Computed values

- free-standing Hf₀.₅Zr₀.₅O₂ slab (parent phase: monoclinic P21/c, orientation: (011), cation layers: 5), Hf and Zr in alternate planes, bare: r²SCAN+rVV10 (remark: this method missed its lab check) change from the bulk in the spacing between cation layers 1 and 2 (counted from the face with the higher vacuum level) -4.3 %, change from the bulk in the spacing between cation layers 2 and 3 (counted from the face with the higher vacuum level) -0.6 %, change from the bulk in the spacing between cation layers 3 and 4 (counted from the face with the higher vacuum level) 5.2 %, change from the bulk in the spacing between cation layers 4 and 5 (counted from the face with the higher vacuum level) -16.2 %